Calculated properties

crystal	space group	theory	Wulff shape elongation	flatness of the Wulff construction	weighted surface energy of the Wulff shape [J/m²]	E_f of a 5 nm nanoparticle [eV per atom]	particle sphericity from the Wulff construction
Co5Ga	C2/m	DFT-r2SCAN	1	1.02	2.051	0.163	0.94